## MnCr2VTe6(2-1-13) [R-3]
r2SCAN results
workfunction: 5.16 eV